Simulation summary

[r²SCAN+rVV10] amorphous SiO2 with 4.1 OH per nm², reaction O-H* + O-B(OiPr)2* → (O)2B(OiPr)* + iPrOH (later ligand exchange; following O-H* + B(OiPr)3 → O-B(OiPr)2* + iPrOH; the grafted B is bonded to one O of the surface), 1.45 nm² cell (remark: one patch of a glass that a learned potential made; charges from the smooth valence density): Bader charge QB (reacting B, TS) = 2.41 e